## β-Si3N4(10-10) with surface densities of 4.5 nm⁻² for NH2 and 4.5 nm⁻² for NH, band of the N-H stretch of hydrogen-bonded NH2 bonded to Hf and Si (one mode per cell) at the reacting site after the step N-H* + Hf(NMe2)4 → N-Hf(NMe2)3* + HNMe2, in-plane cell area of 1.3 nm²
r2SCAN+rVV10 results
remark: such values missed their lab check in r2SCAN+rVV10; the product may have lower forms; rough for a hydrogen-bonded group
anharmonic wavenumber (Morse estimate): 2936 cm-1

## low-cristobalite SiO2(101) (single-silanol coverage: 4.9 nm⁻²), band of the O-H stretch of weakly hydrogen-bonded OH bonded to Si (the lower in wavenumber of 2 such; one mode per cell) at the reacting site before the step Hf-O-H* + TiCl4 → Hf-O-TiCl3* + HCl (earlier: HfCl4 binds at O-H and loses Cl as HCl, then H2O replaces the grafted group's Cl with OH, releasing HCl (three times)), in-plane cell area of 1.6 nm²
r2SCAN+rVV10 results
remark: such values missed their lab check in r2SCAN+rVV10; rough for a hydrogen-bonded group
anharmonic wavenumber (Morse estimate): 3484 cm-1